V4Nb4Mo [I4/mmm, #139]; PET-OMat-S (machine-learned potential); lowest optical phonon at the zone centre (negative if imaginary) 104.8 cm⁻¹
HfZr3Se12 [Cm, #8], +3% strain along the [010] axis, no transverse cell relaxation; r²SCAN; hole mass (harmonic mean over directions) 0.644 m_e
MnFe14Si [Cmmm], +0.75% uniaxial strain along [100]; SOGGA; net magnetic moment 1.8 μB per atom
Ti7P3 [P63mc], on the lattice of Sc7P3; HSEsol; calculated band gap 0.0 eV
Mn4FeCo3 [Pmmm]; GGA-PBEsol; density of states within about 0.2 eV of the Fermi level 0.941 states/eV per atom; spin polarisation near the Fermi level 79.19 %; largest spin moment on one atom 2.665 μB
FePt5 [P4/mmm, #123]; r²SCAN; volume 15 Å³ per atom
CdPb4Te2Se3 [Cm, #8]; GGA-PBEsol; calculated smallest direct gap 0.628 eV
NaAg2PS4 [I-42m, #121]; HSE06@PBE; calculated band gap 2.7 eV